With DFT (r2SCAN), we obtain for Ti2Pd3Au6 (space group C2/m) an average partial charge on titanium by Bader partitioning of 1.62 e, an average partial charge on palladium by Bader partitioning of -0.21 e and an average partial charge on gold by Bader partitioning of -0.44 e. Calculations on tetragonal Sc2MgTiO (space group P4/mmm) with DFT (r2SCAN) yield an average partial charge on scandium by Bader partitioning of 0.98 e, an average partial charge on titanium by Bader partitioning of -0.99 e and an average partial charge on oxygen by Bader partitioning of -1.61 e. Calculations on trigonal CoPtSbO6 (space group P-31c) with r²SCAN+U yield an average partial charge on cobalt by Bader partitioning of 1.56 e, an average partial charge on platinum by Bader partitioning of 1.75 e, an average partial charge on antimony by Bader partitioning of 3.01 e and an average partial charge on oxygen by Bader partitioning of -1.05 e. With DFT (r2SCAN), we obtain for orthorhombic HfV14W (space group Cmmm) an average partial charge on hafnium by Bader partitioning of 0.58 e, an average partial charge on vanadium by Bader partitioning of 0.07 e and an average partial charge on tungsten by Bader partitioning of -1.56 e. With DFT (r2SCAN), we obtain for cubic Cu2Sn (space group Fd-3m) an average partial charge on copper by Bader partitioning of -0.12 e and an average partial charge on tin by Bader partitioning of 0.25 e. With DFT (r2SCAN), we obtain for ScTi3Ni4 (space group R-3m) an average partial charge on scandium by Bader partitioning of 1.51 e, an average partial charge on titanium by Bader partitioning of 1.32 e and an average partial charge on nickel by Bader partitioning of -1.37 e. Calculations on cubic TiRhIrCu (space group F-43m) with DFT (r2SCAN) yield an average partial charge on titanium by Bader partitioning of 1.59 e, an average partial charge on rhodium by Bader partitioning of -0.62 e, an average partial charge on iridium by Bader partitioning of -1.11 e and an average partial charge on copper by Bader partitioning of 0.14 e. Calculations on CsNiPdF5 (space group Imma) with r²SCAN+U yield an average partial charge on cesium by Bader partitioning of 0.94 e, an average partial charge on nickel by Bader partitioning of 1.51 e, an average partial charge on palladium by Bader partitioning of 1.10 e and an average partial charge on fluorine by Bader partitioning of -0.71 e.